DFT results

## W3VK2O12 (space group C2/m, no. 12)
r2SCAN+U results
me*: 1.70 mₑ

## NaPmBr4 (space group P2/m)
r2SCAN+rVV10 results
me*: 1.20 mₑ